{"compound": "bare RuAl(110)", "system": "Sn atom (in C6H18N3Sn; bonded to 3 N, and to Ru of the surface) of reacted Sn(NMe2)4 (split into C6H18N3Sn (on Al and Ru) and C2H6N (on Al and Ru)), coverage 1.00 per nm²", "method": "PBEsol ΔSCF on r2SCAN+rVV10 geometries", "remark": "its lab check passed, but had no case like this; its calibration, in a metal, may not carry over; other products may be lower", "core-level Sn 3d5/2 binding energy (from the Fermi level, calibrated to one measured line) [eV]": 485.22}
{"compound": "amorphous SiO2 on rutile SnO2(101)", "system": "mean line of the regular Sn atoms inside the rutile SnO2 in a stack", "method": "HSE06 ΔSCF", "remark": "one small model of the interface", "core-level Sn 3d5/2 binding energy (from the valence band maximum of rutile SnO2, calibrated to one measured line) [eV]": 483.95}